formula & system & method & remark & ΔE$_{a}$ vs Ni self-diffusion, vacancy hop (barrier difference − binding) [eV] \\
\hline
Rh substituting for Ni in amorphous Ni$_{50}$Ta$_{50}$ & averaged over the different sites & RPBE on r2SCAN geometries & the same calculation in r2SCAN missed its lab check; a learned potential made the glass; only 2 sites gave a value; sites were chosen for an easy hop of the host's atom & -0.20 \\
Ir substituting for Ni in amorphous Ni$_{50}$Ta$_{50}$ & averaged over the different sites & RPBE on r2SCAN geometries & the same calculation in r2SCAN missed its lab check; a learned potential made the glass; only 2 sites gave a value; sites were chosen for an easy hop of the host's atom & 0.01 \\
Mo substituting for Ni in amorphous Ni$_{50}$Ta$_{50}$ & averaged over the different sites & RPBE on r2SCAN geometries & the same calculation in r2SCAN missed its lab check; a learned potential made the glass; only 1 site gave a value; sites were chosen for an easy hop of the host's atom & -0.05 \\
Ir on Ni's site in amorphous Ni50Zr50 & mean over sites & PBEsol on r2SCAN geometries & the same calculation in r2SCAN missed its lab check; a learned potential made the glass; only 2 sites gave a value; sites were chosen for an easy hop of the host's atom & -0.07 \\
Al substituting for Ni in amorphous Ni$_{55}$W$_{45}$ & averaged over the different sites & RPBE on r2SCAN geometries & the same calculation in r2SCAN missed its lab check; a learned potential made the glass; only 1 site gave a value; sites were chosen for an easy hop of the host's atom & -0.36 \\